{"formula": "Pt₅B₂", "sg": "C2/c", "case": "(0 0 1) slab, 11.4 Å thin film", "xc": "PBEsol", "N(E) within ~0.2 eV of EF [states/eV per atom]": 0.463}
{"formula": "PuNiC2", "sg": "Amm2", "case": "(010) surface, 9.0 Å film", "xc": "PBEsol+SOC", "N(E) within ~0.2 eV of EF [states/eV per atom]": 1.663, "largest atomic spin magnetic moment [μ_B]": 4.708, "largest orbital moment magnitude on any atom [μ_B]": 2.580}
{"formula": "In₃CuCo", "sg": "P3m1", "case": "(112̄0) slab, 6.6 Å thin film", "xc": "vdW-DF3-opt1", "remark": "doubtful", "N(E) within ~0.2 eV of EF [states/eV per atom]": 0.648}
{"formula": "Co₆ScGe₄Si₂", "sg": "P6/mmm", "case": "(101̄1) slab, 11.2 Å thin film", "xc": "LDA", "N(E) within ~0.2 eV of EF [states/eV per atom]": 0.690}
{"formula": "Sr2Ag2Ga", "sg": "C2/c", "case": "(100) surface, 15.0 Å film", "xc": "r2SCAN", "remark": "doubtful", "N(E) within ~0.2 eV of EF [states/eV per atom]": 0.559}
{"formula": "Bi₂In₆Au", "sg": "P2/m", "case": "(1 1 0) slab, 7.6 Å thin film", "xc": "HSE06", "N(E) within ~0.2 eV of EF [states/eV per atom]": 0.248}
{"formula": "SnIn₂Au₂Pd₃", "sg": "R3m", "xc": "r2SCAN", "N(E) within ~0.2 eV of EF [states/eV per atom]": 0.339}
{"formula": "Al₃Ga₂Mg₂", "sg": "C2/m", "case": "(0 0 1) slab, 13.3 Å thin film", "xc": "LDA", "N(E) within ~0.2 eV of EF [states/eV per atom]": 0.452}
{"formula": "GaNi₃Mn", "case": "(110)-oriented film, about 8 Å thick, orientation given in the ordered crystal's axes, with gold in place of the outermost nickel", "xc": "HSE06", "N(E) within ~0.2 eV of EF [states/eV per atom]": 0.295, "DOS spin polarization near EF [%]": 1.26, "largest atomic spin magnetic moment [μ_B]": 4.142}
{"formula": "TiNbSb", "sg": "P4/nmm", "xc": "HSE06", "N(E) within ~0.2 eV of EF [states/eV per atom]": 0.353}
{"formula": "AgAl", "sg": "Pmmn", "case": "(001) surface, 9.4 Å film", "xc": "r2SCAN", "remark": "doubtful", "N(E) within ~0.2 eV of EF [states/eV per atom]": 0.419}
{"formula": "In₃Au₃Sb", "sg": "R3̄", "case": "(101̄1) slab, 13.2 Å thin film", "xc": "r2SCAN", "N(E) within ~0.2 eV of EF [states/eV per atom]": 0.350}
{"formula": "TaNb2W8", "sg": "C2/m", "case": "(001) surface, 20.6 Å film", "xc": "r2SCAN+SOC", "N(E) within ~0.2 eV of EF [states/eV per atom]": 0.559}
{"formula": "Pd₂PtTe₃Se₃", "sg": "R3", "case": "2D sheet, 2L", "xc": "rVV10", "remark": "doubtful", "N(E) within ~0.2 eV of EF [states/eV per atom]": 0.331}
{"formula": "La6In2N", "sg": "Fm-3m", "xc": "HSE06", "N(E) within ~0.2 eV of EF [states/eV per atom]": 0.477}
{"formula": "Nb2W8Mo", "sg": "C2/m", "case": "(001) surface, 20.5 Å film", "xc": "r2SCAN+SOC", "N(E) within ~0.2 eV of EF [states/eV per atom]": 0.543}